{"formula": "amorphous Si3N4 surface with 4.3 F/nm² and 4.3 NH/nm²", "case": "etch step (*N)2(*NH)SiF + H2O(g) → (*N)2SiF(OH)···*NH2 (H2O adding across the Si-N back bond (to *NH)), at the Si initially bonded to F (1.59 Å) and three N (1.69, 1.80 and 1.84 Å), 1.16 nm² cell", "xc": "r²SCAN+rVV10", "remark": "not checked against measurements; its edge-sharing tetrahedra may be unusually reactive; one patch of a glass that a learned potential made; one site of one small amorphous model; other bonds change too; the surface is metastable, as it has a lower form", "energy of the product state with respect to the non-interacting reactants [eV]": -2.57}
{"formula": "the gas-phase reaction Hf(N(CH3)2)3Cp + Si(NH2)4 → Hf(N(CH3)2)3(NH2) + Si(NH2)3(cyclo[CHCHCHCHCH])", "case": "second reactant: a molecular model of an amino group; surface modeled: silicon nitride", "xc": "transition-state theory with Eckart tunneling on PW6B95-D3(BJ)//ωB97X-D3(BJ)", "remark": "not checked against measurements; another of the model's groups binds in the highest saddle, which may lie too low", "log10 rate constant (cm3 molecule-1 s-1, 100 °C, high-P limit)": -28.4, "log10 rate constant (cm3 molecule-1 s-1, 200 °C, high-P limit)": -26.1, "log10 rate constant (cm3 molecule-1 s-1, 300 °C, high-P limit)": -24.6, "log10 rate constant (cm3 molecule-1 s-1, 400 °C, high-P limit)": -23.5}
{"formula": "MgO", "sg": "Fm-3m", "case": "B on Mg's site next to Ga on Mg's site, charge +2, Cs symmetry, atom: the defect's B, with 3 O and 3 Mg as neighbours", "xc": "DFT (r2SCAN)", "Einstein frequency along the stiffest axis (all other atoms fixed) [1/cm]": 1010, "Einstein wavenumber along the intermediate principal axis (all other atoms fixed) [1/cm]": 1004, "Einstein wavenumber along the softest principal axis (all other atoms fixed) [1/cm]": 653}
{"formula": "Ni(111) with 1.2×10¹⁴ cm⁻² I adsorbed on the terrace", "case": "etch step *NiI + *I → NiI2(g) (the Ni is an adatom, and takes I from the terrace), cell area 0.83 nm²", "xc": "r²SCAN+rVV10", "remark": "not checked against measurements", "forward activation energy [eV]": 0.13, "Ea,rev (from the adsorbed products) [eV]": 0.33}
{"formula": "fully dehydroxylated α-quartz SiO2(0001) surface terminated by siloxane bridges", "case": "reaction ZrCl4 → ZrCl3* + Cl* (dissociative adsorption), simulation cell of area 1.44 nm²", "xc": "HSE06-D3(BJ)//r²SCAN+rVV10 with a ωB97M-V cluster correction", "remark": "not checked against measurements; another bond may react more easily; may be largely strain", "ΔE from reactants at infinite separation to product [eV]": 3.22}
{"formula": "the reaction CH3CH2OH* → CH2CH2OH* + H* on Rh(111) precovered with 3.0 CH2CHCH2 per nm²", "case": "1.01 nm² cell", "xc": "RPBE//rev-vdW-DF2", "remark": "it binds differently on the clean surface", "change in transition-state energy from the clean surface, with both energies relative to the gas [eV]": 0.83}
{"formula": "one He atom on free-standing monolayer h-BN with a 13-atom hole (the three rings about one B) whose 9 rim atoms each carry one H", "xc": "rev-vdW-DF2 on r²SCAN+rVV10 geometries", "remark": "r2SCAN+rVV10 missed its lab check on the few such cases measured", "physisorption energy (negative if bound) [eV]": -0.028}
{"formula": "interstitial O near the interface of SiO2 on the polar faces of Al0.25Ga0.75N", "case": "2.4 Å into the Al0.25Ga0.75N from interface 2, the N face, (000-1), of Al0.25Ga0.75N against SiO2, bonded to 2 Al + 2 Ga at charge +2, bonded to 2 Al + 1 Ga at charge -2", "xc": "TASK", "remark": "one site in one model; includes a wider rearrangement of the stack; the defect moves or rebonds away from this site; the same calculation in HSE06 missed its lab check", "(+2/0) charge transition level above the VBM of Al0.25Ga0.75N [eV]": 1.23}
{"formula": "a single Pt adatom on Zn(0001)", "xc": "r²SCAN+rVV10", "remark": "this method missed its lab check on metal adatoms; one such structure, met by chance", "adsorption energy from the free atom, once it has entered or rearranged the surface [eV]": -6.678}
{"formula": "InGaZnO4", "sg": "P2/m", "case": "N on O's site next to Zn on Ga's site, with its cations ordered, on the O site with 2 Ga + 2 Zn neighbours at a mean 1.99 Å, net spin 2 μB at charge +2 and 1 μB at charge +1, in a metastable form at charge +1", "xc": "HISS", "remark": "one charge is never the lowest (negative U); such values missed their lab check", "vertical photoionisation energy for electron release from charge state +1 [eV]": 3.10, "vertical emission energy for radiative capture of a hole by the defect in charge state +1 [eV]": 0.94, "Franck-Condon photoionization energy for hole release from charge +2 [eV]": 4.04}
{"formula": "reaction of GeH4 with SiHCl3 to form GeH3SiCl3 and H2 in the gas phase", "xc": "CCSD(T)//ωB97X-D3(BJ)", "remark": "not checked against measurements", "ΔrH(298 K) [kJ mol⁻¹]": -1.2}
{"formula": "monoclinic hafnium oxide", "case": "complex of S incorporated on the O sublattice and S incorporated on the O sublattice (SO–SO), charge +1, spin 1/2, on the O site with 3 Hf at a mean 2.08 Å and the O site with 3 Hf at a mean 2.08 Å, about C1 symmetry, nucleus: O with 4 Hf at 2.17 to 2.24 Å, 2.78 Å from the atom with the most spin", "xc": "DD-PBE0 on HSE06 geometries", "remark": "this charge is never the stable one; the sign means little, as η is near 1", "¹⁷O quadrupole coupling constant [MHz]": -0.77}
{"formula": "tungsten mononitride", "sg": "Pm-3m", "case": "oxygen trapped by the nitrogen vacancy, O neighboring 4 W, incl. N vacancy formation, μ_O from O2(g), μ_N from pure N", "xc": "r²SCAN+rVV10 on rescaled r²SCAN geometries", "remark": "not checked against measurements", "heat of solution without zero-point correction [eV]": -2.16, "solution energy E_sol with r²SCAN ZPE [eV]": -2.13}
{"formula": "GeS2 glass", "case": "one CH4 molecule, at one cell's bottleneck, in a ring of 12 Ge and 12 S atoms, centred 2.61 Å from the nearest atom of the undisturbed glass, closest contact H to S 2.55 Å", "xc": "PBE0-D3(BJ) on r²SCAN+rVV10 geometries", "remark": "not checked against measurements; a learned potential made the glass", "percolation barrier for permeation through the glass, measured from the free gas [eV]": 0.21, "bottleneck energy of the easiest diffusion path through the glass, relative to the most stable site [eV]": 0.58}
{"formula": "α-quartz germanium dioxide", "sg": "P3_121", "case": "interstitial Co diffusion, path: the lowest for long-range travel along one line, charge +2", "xc": "hybrid DFT (HSE06)", "remark": "a rival form or path lies close; not checked against measurements", "activation volume for migration (positive when the barrier increases with pressure) [Å³]": -2.8}
{"formula": "hydroxylated anatase TiO2(001) surface (4.7 terminal OH/nm²)", "case": "O atom (bonded to H and O; donating an H bond to O) of intact adsorbed H2O2, adsorbate coverage of 0.78 per nm²", "xc": "r²SCAN ΔSCF on r²SCAN+rVV10 geometries", "remark": "not checked against measurements; the real surface's full reconstruction is left out; less sure, as electrons probably drifted into a level that the hole pulls down", "O 1s XPS chemical shift vs. O bonded to both H and O in the free H2O2 molecule [eV]": -1.54, "O 1s final-state shift referenced to the O bonded to O and H in H2O2(g) [eV]": -2.40}
{"formula": "nickel monosilicide", "sg": "Pnma", "case": "As on one Si site paired with F displaced from the center of a second, vacant Si site, MnP-type structure, 96-site supercell, pair separation 3.22 Å (ideal site separation 3.80 Å), 2 shared host neighbours, F coordinated by 3 Ni", "xc": "RPBE on rescaled r²SCAN geometries", "remark": "not checked against measurements; may include binding to the vacancy beside F; the interaction reaches far, so further shells and periodic images may matter", "Eb (positive if bound) [eV]": 0.139}
{"formula": "antipolar orthorhombic (Pbca) Hf0.5Zr0.5O2 co-doped with 3.12 cat.% Sr and 6.25 cat.% Ta", "case": "fully relaxed Zr15Hf14Ta2SrO64 supercell, one special quasi-random structure", "xc": "r²SCAN+rVV10", "remark": "not checked against measurements", "shortest pseudocubic lattice parameter [Å]": 5.019, "middle pseudocubic lattice parameter [Å]": 5.075, "pseudocubic long-axis length [Å]": 5.246}
{"formula": "gaseous CFClI", "case": "name: chlorofluoroiodomethyl radical", "xc": "binary-encounter-Bethe (BEB) theory on G0W0 levels//ωB97X-D3(BJ)", "remark": "not checked against measurements", "10 eV total electron ionisation (EI) cross-section [Å²]": 0.0852, "12 eV total electron ionisation (EI) cross-section [Å²]": 0.677, "15 eV total electron ionisation (EI) cross-section [Å²]": 2.15, "20 eV total electron ionisation (EI) cross-section [Å²]": 4.59, "30 eV total electron ionisation (EI) cross-section [Å²]": 7.99, "50 eV total electron ionisation (EI) cross-section [Å²]": 10.7}
{"formula": "amorphous In-Ga oxide (In:Ga = 1:2)", "case": "Ga atom (neighbours O at 1.87, 1.88, 1.91 and 1.98 Å; H at 1.80 Å; nearest metal In at 3.05 Å; 1.8 Å from the defect) at interstitial H (charge -1; as H on metal; nearest metals Ga at 1.8 Å, In at 2.1 Å, In at 2.4 Å, In at 3.3 Å and Ga at 3.5 Å)", "xc": "HSE06 on r²SCAN geometries", "remark": "such values missed their lab check; a learned potential made the glass; usually not the lowest form at this charge; includes a lasting rearrangement of the glass", "⁷¹Ga quadrupole coupling constant (C_Q) [MHz]": -16.4, "EFG asymmetry parameter η": 0.67}
{"formula": "copper dialuminide", "sg": "I4/mcm", "case": "randomly distributed substitutional Pt on Cu sites, c = 11.9/100 per lattice site, or 36% relative to Cu sites only", "xc": "DFT-PBEsol", "ρ [g/cm3]": 6.05, "ΔV/V0 vs. the defect-free crystal with equal site count (uncertainty ≥ 0.5 percentage points) [%]": 3.9}
{"formula": "conversion of Al(N(CH3)2)3 and Ti(CH3)Cl3 into Al(N(CH3)2)3Cl and Ti(CH3)Cl2 (all adsorbed) on the aluminum-terminated (110) face of Al3Ti", "xc": "r²SCAN+rVV10//rev-vdW-DF2", "remark": "this method puts whole depositions too far uphill; may include the slab's own magnetism", "reaction energy at infinite separation of the adsorbed species [eV]": 0.47}
{"formula": "the reaction Si(CH3)3(OC(CH3)(CHC(CH3)(O)))* → Si(CH3)2(OC(CH3)(CHC(CH3)(O)))* + CH3* on Cu(111)", "xc": "harmonic transition-state theory on RPBE//rev-vdW-DF2", "remark": "the reactant is unbound in this method, so this means little", "log10 k_fwd (s⁻¹) at 200 °C": -12.6, "log10 k_fwd (s⁻¹) at 300 °C": -8.3, "log10 k_fwd (s⁻¹) at 400 °C": -5.3}
{"formula": "the aqueous cleavage of the Si-O bond of Si(OH)3-OH by acetic acid", "case": "3 further explicit waters, etchant at 1 mol/L, associative path", "xc": "r²SCAN-D4/SMD//B3LYP-D4", "remark": "this method missed its lab check", "free energy ΔG of the reaction intermediate referenced to infinitely separated reactants (adduct, 25 °C) [kJ mol⁻¹]": 46.3}
{"formula": "*CH3CH(CH3)OH → *CH3CH(CH3)O + *H on CO*-precovered Ru(0001), 9.8 CO* nm⁻²", "case": "A = 1.02 nm²", "xc": "harmonic transition-state theory on rev-vdW-DF2", "remark": "this method missed its lab check on clean surfaces' barriers; the barrier may be too high, as the path starts above the reactants' lowest state; may be too fast, as any rise to the separated fragments isn't counted", "log10 k_fwd (s⁻¹) at 200 °C": 3.8, "log10 k_fwd (s⁻¹) at 300 °C": 5.3, "log10 k_fwd (s⁻¹) at 400 °C": 6.4}
{"formula": "gas-phase formation of HfBrCl3 and BBr2Cl from HfCl4 and BBr3 via ligand exchange", "xc": "PW6B95-D3(BJ)//ωB97X-D3(BJ)", "remark": "not checked against measurements", "ΔrH(298 K) [kJ mol⁻¹]": -10.2}
{"formula": "gaseous Pt(CO)3(py)⁻", "case": "doublet, in loosely held pieces, anion of: tricarbonyl(pyridine)platinum", "xc": "ωB97X-D3(BJ)", "minimum internuclear distance r_min(Pt–C) [Å]": 1.903, "Pt–N interatomic distance [Å]": 6.975}
{"formula": "beta-gallium oxide", "case": "complex of Al incorporated on the Ga sublattice and Zn incorporated on the Ga sublattice (AlGa–ZnGa), charge 0, spin 1/2, on the Ga site with 4 O at a mean 1.84 Å and the Ga site with 6 O at a mean 2.00 Å, about C1 symmetry, nucleus: Ga with 6 O at 1.93 to 2.09 Å, 3.43 Å from the atom with the most spin", "xc": "hybrid DFT (HSE06)", "nuclear quadrupole coupling constant (NQCC) of gallium-69 [MHz]": -14.3, "EFG asymmetry parameter η": 0.29, "net spin within the atom's Voronoi cell [electrons]": -0.002, "integrated s spin density inside the atomic PAW sphere [electrons]": -0.001, "atomic p spin population ρp (PAW sphere) [electrons]": -0.002}
{"formula": "one Rh atom replacing an N atom in the topmost plane of the TiN(100) surface", "case": "optimized geometry has Rh off its nominal site", "xc": "rev-vdW-DF2", "remark": "this method missed its lab check on pure metals", "substitutional formation energy of Rh on the N site relative to bulk Rh and NH3(g) − 3/2 H2 [eV]": 2.34, "solute segregation energy (zero at the corresponding site 4.3 Å deep, negative where this site is more stable) [eV]": -3.93}
{"formula": "reaction Co(tmeda)Cl2* → CoCl2* + tmeda* on Si-terminated CoSi2(111)", "case": "tmeda: tetramethylethylenediamine", "xc": "r²SCAN+rVV10//rev-vdW-DF2", "remark": "the same calculation in rev-vdW-DF2 missed its lab check", "intrinsic activation energy of the surface step, from the adsorbed reactant [eV]": 0.88, "saddle-point energy with respect to the gaseous reactant [eV]": -1.41}
{"formula": "polar orthorhombic (Pca21) ZrO2 with Ho on 6.25% of the cation sites and compensating vacancies on 1.56% of the O sites", "case": "stress-free, one quasi-random Zr30Ho2O63 cell, uniform polarization reversal with oxygen crossing the cation planes, through Pbcm", "xc": "r²SCAN+rVV10", "remark": "not checked against measurements", "polarization reversal barrier [meV per formula unit]": 132.4, "energy of the polarization-reversed state with respect to the starting state, for a fixed dopant arrangement [meV per formula unit]": 2.4, "Ps along c (ΔP/2) [μC/cm²]": 66.5}
{"formula": "initially bare GaAs(110), after adsorbing 17.7 F per nm²", "case": "reaction F(g) → F(surface), 1.35 nm² cell", "xc": "RPBE//r²SCAN+rVV10", "remark": "r2SCAN+rVV10 missed its lab check on metals; a rebuilt layer, which a real surface needn't reach", "ΔEr averaged over coverage from 0 to this value [eV]": -3.95}